Task: estimate the r²SCAN result for Li4Sr3Si2N6 (space group C2/m).
Answer: elastic shear modulus 67 GPa and modulus of elasticity 164 GPa